Q: What does RPBE ΔSCF on r2SCAN+rVV10 geometries give for a surface Rh atom (bonded to 9 Rh, and to O of the adsorbate; 0.1 Å above the adsorbate-free surface's top heavy atom) beside reacted AlMe2(OiPr) (split into C4H10AlO (on Rh) and CH3 (on Rh)) on bare Rh(111) (coverage 1.01 per nm²) (remark: its lab check passed, but had no case like this; other products may be lower)?
A: The Rh 3d5/2 core-electron binding energy (CEBE) from E_F on a scale anchored to one measured line is 307.05 eV and the XPS chemical shift of Rh 3d5/2 from the substrate component is -0.17 eV.

Q: What does r2SCAN+rVV10 give for a Ru atom (in C7H9Ru; bonded to 5 C, and to O and 4 Ru of the surface) of the adsorbed product of the step Ru(EtCp)2 → Ru(EtCp)* + EtCp* on (0001) face of ruthenium with 25% of its hcp hollows filled by oxygen in a 2×2 superstructure (coverage 0.99 × 10¹⁴ cm⁻²) (remark: the product may have lower forms)?
A: The length of the shortest ruthenium–carbon bond is 2.14 Å, the max. Ru-C bond distance is 2.19 Å, the adsorbate–substrate bond distance d(Ru–O) is 2.28 Å, the shortest bond length Ru-Ru (to the surface) is 2.40 Å, the longest bond length Ru-Ru (to the surface) is 3.31 Å and the vertical offset Δz from the highest non-H atom of the pre-adsorption surface is 1.0 Å.

Task: estimate the LAK on r2SCAN geometries result for a Ga atom (bonded to 4 O; 3.50 Å from the defect) at an O vacancy holding one H (charge +1; as H on metal; the missing O was bonded to 2 In and 1 Ga; nearest metals In at 2.1 Å, In at 2.4 Å, Zn at 2.6 Å, Ga at 2.7 Å and Zn at 3.1 Å) in amorphous In-Ga-Zn oxide (In:Ga:Zn = 2:1:1) (remark: such values missed their lab check; a learned potential made the glass).
Answer: ⁷¹Ga C_Q -20.1 MHz

Q: What does LAK on r2SCAN geometries give for an O atom (bonded to 2 In and 2 Ga; 2.91 Å from the defect) at an O vacancy holding one H (charge +1; as H on metal; the missing O was bonded to 2 In and 2 Ga; nearest metals Ga at 1.8 Å, Ga at 2.2 Å, In at 2.3 Å, In at 2.7 Å and Ga at 3.5 Å) in a-In-Ga-O (cation ratio In:Ga = 1:2) (remark: such values missed their lab check; a learned potential made the glass; includes a lasting rearrangement of the glass)?
A: The electric quadrupole coupling constant C_Q of the O-17 nucleus is -2.82 MHz.

Task: estimate the binary-encounter-Bethe (BEB) theory on Hartree-Fock orbitals with an ωB97M-V threshold result for gaseous MoO(OEt) (name: ethoxooxomolybdenum) (remark: not checked against measurements; Hartree-Fock's electronic state may differ from DFT's).
Answer: peak electron-impact TICS 12.4 Å² and incident electron energy at maximum ionization cross section 84 eV

Q: What does r2SCAN+SOC + Boltzmann transport with a constant mean free path give for skutterudite SrRu4Sb12 (r2SCAN-relaxed structure) (remark: the same calculation in r2SCAN missed its lab check; may not be converged)?
A: The ordinary Hall coefficient for ω_cτ ≪ 1 at 295 K (R_H < 0 for electrons) is -0.660 ×10⁻¹⁰ m³/C.

Q: What does transition-state theory on r2SCAN+rVV10 give for MoF6 adsorbed on a full inhibitor layer of acetic acid (bound by AcOH → C2H3O2* + ½ H2; 7.4 per nm²) on clean W(110) surface (A = 1.48 nm², P = 10 Pa) (remark: not checked against measurements; each molecule is taken to wait as the bound ion; the adsorbed precursor is ionized, so this holds only at about one per cell; with estimated vibrations)?
A: The log₁₀ of the equilibrium fractional surface coverage of the undissociated molecule at 400 °C, reactions excluded is -0.1.

Q: What does HSE06 + transition-state theory with r2SCAN prefactors give for an O vacancy that has trapped two H in amorphous In–Ga–Zn oxide of composition In:Ga:Zn = 4:1:1 (averaged over sites) (remark: a learned potential made the glass; not checked against measurements; in r2SCAN it would probably ionise first at some sites)?
A: The log10 of the jump rate in Hz at 100 °C, lowest-barrier H hop between metal neighbours, charge state 0 is 0.9, the log10 of the jump rate in Hz at 250 °C, lowest-barrier H hop between metal neighbours, charge state 0 is 4.3 and the log10 of the jump rate in Hz at 400 °C, lowest-barrier H hop between metal neighbours, charge state 0 is 6.2.

Q: What does RPBE//rev-vdW-DF2 give for H2O* → OH* + H* on the Si-terminated NbSi2(10-12) surface (remark: a lower path, on which other bonds change too, may exist)?
A: The forward activation barrier from the adsorbed reactant is 0.82 eV and the transition-state energy relative to the gas-phase reactant is 0.71 eV.

Q: What does r2SCAN+rVV10 give for the reaction Al* + CH3COOH(g) → Al(CH3COO)* + H* (on O) at a top Al atom (originally bonded to 3 O) on adsorbate-free amorphous Al2O3 (1.11 nm^2 surface supercell) (remark: not checked against measurements; one patch of a glass that a learned potential made)?
A: The ΔE_uptake of the ligand is -2.88 eV.

Task: estimate the rev-vdW-DF2 result for solid Mo(C5H12N2S)(CO)5 (C5H12N2S has SMILES CN(C)C(=S)N(C)C) (molecular crystal, SG P21/c, 4 f.u./primitive cell) (remark: this method missed its lab check on differences between like compounds; this functional's sublimation energies depend on the pseudopotentials).
Answer: ΔE_sub (static, no vibrations) 130.6 kJ/mol, sublimation enthalpy ΔH_sub at 298 K 125.2 kJ/mol, static sublimation energy without molecular relaxation 136.1 kJ/mol and energy change upon gas-phase geometry optimization of a molecule extracted from the crystal -5.5 kJ/mol

Q: What does B2GP-PLYP-D3(BJ)//ωB97X-D3(BJ) give for gaseous Mo(NH3) (name: amminemolybdenum) (remark: a ground state's spin is unsure)?
A: The septet → quintet electronic energy change ΔE_el is 0.20 eV.

Q: What does LDA on r2SCAN+rVV10 geometries give for a freestanding (111) film of cubic-phase CeO2 (fluorite, space group Fm-3m) with a thickness of 5 cation layers (1 NH3 adsorbed on each surface per 51 Å² cell) (remark: not checked against measurements)?
A: The surface energy per unit area (mean of both faces, relative to the crystal and free NH3 at 0 K) is 0.76 J/m², the energy relative to the bulk cubic (fluorite, Fm-3m) phase and free NH3 at 0 K is 242.7 meV per cation and the adsorption energy per NH3 relative to the bare film (negative if favorable) is -0.818 eV.

Q: What does ωB97M-V//ωB97X-D3(BJ) give for the gas-phase reaction e + HSCH2CH2SH → HSCHCH2SH⁺ + H + 2e with rearrangement of the fragment ion (parent molecule: 1,2-ethanedithiol) (remark: not checked against measurements)?
A: The 0 K thermochemical limit for the reaction is 10.80 eV.

Q: What does r2SCAN+SOC + Boltzmann transport with a constant mean free path give for La3RuI3 (lanthanum ruthenium iodide) (space group P21/m, No. 11) (r2SCAN-relaxed structure, b < a < c) (remark: not checked against measurements; without dispersion, so weakly bound layers or chains may lie too far apart; its Fermi surface is small, so slight doping could change this greatly; it has a gap, or nearly one, in some functional, so may be no metal)?
A: The [ρ(B) − ρ(0)]/ρ(0) (orbital, B ⊥ J, mean of three axes, Bλ = 100 T nm) is 6.6 %, the [ρ(B) − ρ(0)]/ρ(0) (orbital, B ⊥ J, mean of three axes, Bλ = 1000 T nm) is 130 %, the longitudinal orbital magnetoresistance Δρ/ρ at Bℓ = 100 T nm, averaged over three axes is 4.0 % and the longitudinal orbital magnetoresistance Δρ/ρ at Bℓ = 1000 T nm, averaged over three axes is 32 %.

Task: estimate the transition-state theory on r2SCAN-D4//PBE0-D3(BJ) result for the gas-phase reaction SiEt4 → SiHEt3 + C2H4 (remark: not checked against measurements).
Answer: lg(k∞/s⁻¹) at T = 200 °C -24.8, lg(k∞/s⁻¹) at T = 300 °C -18.1 and lg(k∞/s⁻¹) at T = 400 °C -13.3

Task: estimate the LAK on r2SCAN geometries result for an In atom (bonded to 6 O; 3.57 Å from the defect) at an O vacancy holding one H (charge -1; as H on metal; the missing O was bonded to 1 In and 3 Zn; nearest metals Zn at 1.6 Å, Zn at 1.8 Å, In at 2.0 Å, Zn at 2.2 Å and Zn at 3.1 Å) in amorphous 5:1:6 indium-gallium-zinc oxide (remark: such values missed their lab check, which had only other elements; a learned potential made the glass; it may ionize in a larger cell; metals trap two of the electrons, and in HSE06 such forms are almost never as stable as charge +1).
Answer: ¹¹⁵In quadrupole coupling C_Q (eQV_zz/h) 144 MHz

Q: What does detailed balance with unit sticking on optB88-vdW//rev-vdW-DF2 give for SiCl3CH3 adsorbed on Ni-terminated δ-Ni2Si(100) (axes b < a < c) (remark: the same calculation in rev-vdW-DF2 missed its lab check on binding energies)?
A: The desorption rate constant at 200 °C, log10(k/s⁻¹) is 5.7, the desorption rate constant at 300 °C, log10(k/s⁻¹) is 7.6 and the desorption rate constant at 400 °C, log10(k/s⁻¹) is 8.8.

Q: What does ωB97M-V/SMD//B3LYP-D4 with no outer waters give for aqueous-phase [TiF(H2O)5]3+ (six-coordinate octahedral, total spin 0)?
A: The IAO partial charge of Ti is 1.73 e, the IAO partial charge on coordinated F is -0.35 e, the ⟨q_IAO⟩ of the H₂O ligands is 0.33 e and the max q_IAO(H) is 0.480 e.

Task: estimate the HSE result for an interstitial O2 molecule in amorphous In-Zn oxide (In:Zn = 1:3) (at a site beside a void where it rests at charge 0 as a triplet O2 molecule, with O bonded to Zn at 2.36 Å, and O bonded to Zn at 2.31 Å, Fermi level at the conduction band minimum, against O2 gas) (remark: a learned potential made the glass; not checked against measurements, and a related check on crystals missed; without dispersion; one site in one model; includes a lasting rearrangement of the glass).
Answer: ΔE_f (charge 0) 2.49 eV

Q: What does DD-PBE0 + transition-state theory with r2SCAN prefactors give for amorphous indium gallium oxide (In:Ga = 3:1 in atomic ratio) with interstitial hydrogen (N = 180 atoms, sample 2) (remark: a learned potential made the glass; the activation energy is too high, to judge by measurements)?
A: The E_a of defect diffusion in charge state +1, 100–400 °C is 1.20 eV and the log10 of the diffusion prefactor in cm²/s (charge +1, 100 to 400 °C) is -1.9.

Q: What does r2SCAN with HSE06 band edges give for As in an interstitial position in hexagonal GeO2 (remark: a lower state may be missing; the host's gap may be too narrow; the carriers probably lie mostly on the host's atoms)?
A: The (1+/1−) defect level above the top of the valence band is 4.20 eV and the (1+/1−) defect level below the bottom of the conduction band is 1.28 eV.

Q: What does r²SCAN give for the asymmetric 83° grain boundary (1 0 -1)/(-3 3 -2) in C11b WSi2 (remark: not checked against measurements)?
A: The grain-boundary energy γ_GB is 1.83 J/m².

Task: estimate the ωB97M-V//ωB97X-D3(BJ) result for gaseous La(iPr-fmd) (name: (N,N'-diisopropylformamidinato)lanthanum) (remark: not checked against measurements).
Answer: first VDE of the corresponding monoanion 0.30 eV

Q: What does r2SCAN-D4//ωB97X-D3(BJ) give for the gas-phase dissociative ionization e⁻ + Si(allyl)F3 → Si(allyl)F2⁺ + F + 2 e⁻ (remark: not checked against measurements)?
A: The 0 K thermochemical limit for the reaction is 14.10 eV.

Q: What does transition-state theory on r2SCAN+rVV10 give for the reaction [CH3O3S]* + Mo(CO)6 → [CH3O3S]Mo(CO)5* + CO at a full inhibitor layer of methanesulfonic acid (bound by MeSO3H + OH* → CH3SO3* + H2O; 3.4 per nm²) on a-SiO2 (4.1 OH/nm²) (A = 1.45 nm², P = 10 Pa) (remark: not checked against measurements; one patch of a glass that a learned potential made; the slab has a lower form; with estimated vibrations)?
A: The log10 of the net rate per site in s⁻¹ at 150 °C, for this reaction in the absence of competing ones is -11.2, the log10 of the net rate per site in s⁻¹ at 250 °C, for this reaction in the absence of competing ones is -9.0 and the log10 of the net rate per site in s⁻¹ at 350 °C, for this reaction in the absence of competing ones is -7.5.

Task: estimate the transition-state theory on r2SCAN+rVV10 (no better than guessing on published processes) result for the initial uptake of (2,4-dimethylpentadienyl)(ethylcyclopentadienyl)ruthenium with no inhibitor on clean Ru(0001) vs. amorphous TiO2 with 4.1 OH/nm² (precursor gas at 10 Pa) (remark: this method missed its lab check on sticking probabilities; first steps on ideal surfaces, not a film's selectivity; one patch of a glass that a learned potential made; the limits are for a further step that takes 1 s or no time; this approach missed its lab check on selectivity; uptake on Ru(0001) may be too high; uptake on TiO2 may be too low).
Answer: lower limit of the common logarithm of the Ru(0001)-to-TiO2 uptake-rate ratio at 150 °C 0.0 and upper limit of the common logarithm of the uptake rate on Ru(0001) divided by that on TiO2, 150 °C 5.3

Q: What does optB88-vdW//r2SCAN+rVV10 give for the reaction N-H* + Hf(OtBu)4 → N-Hf(OtBu)3* + tBuOH (Hf(OtBu)4 = tetrakis(tert-butoxo)hafnium) at a full inhibitor layer of acetic acid (bound by AcOH + NH2* → C2H3O2* + NH3; 4.3 per nm²) on NH2/NH-terminated amorphous Si3N4 (4.3 NH2/nm², 4.3 NH/nm²) (simulation cell cross-section 1.16 nm²) (remark: not checked against measurements; crowded by its periodic images; from a constrained structure, not a true saddle; its edge-sharing tetrahedra may be unusually reactive; one patch of a glass that a learned potential made; the slab has a lower form)?
A: The activation energy E_a referenced to the adsorbed state is 2.62 eV.

Q: What does scalar-relativistic CCSD(T) give for a neutral S atom interacting with a neutral Mo atom in vacuum (lowest state found, head-on (180° c.m. scattering), c.m. energies) (remark: not checked against measurements; less sure, as one determinant describes the pair poorly)?
A: The distance of closest approach at 1 eV is 1.665 Å and the distance of closest approach at 3 eV is 1.604 Å.

Task: estimate the r2SCAN-D4//ωB97X-D3(BJ) result for the vapor-phase ligand metathesis of SiBr4 with AlCl3 giving SiBr3Cl and AlBrCl2 (remark: not checked against measurements).
Answer: enthalpy change of the reaction at 298 K -4.3 kJ/mol

Task: estimate the r2SCAN+rVV10//rev-vdW-DF2 result for the sublimation In2(C5H9O2)2(Et)4(s) → In2(C5H9O2)2(Et)4(g) (C5H9O2 has SMILES [O-]CC1CCCO1) (molecular crystal, P21/c symmetry, primitive-cell Z = 4, hypothetical structure with the Al analogue as template) (remark: the same calculation in rev-vdW-DF2 missed its lab check on differences between like compounds).
Answer: ΔE_sub (static, no vibrations) 134.9 kJ/mol and enthalpy of sublimation at 298 K, estimated as the static sublimation energy minus 2RT 129.9 kJ/mol

Task: estimate the ωB97M-V//ωB97X-D3(BJ) result for the gas-phase dissociative ionization e⁻ + SiH3(OEt) → SiH3⁺ + OEt + 2 e⁻ (remark: not checked against measurements; a structure keeps a stray imaginary mode).
Answer: 0 K thermochemical limit for the reaction 12.65 eV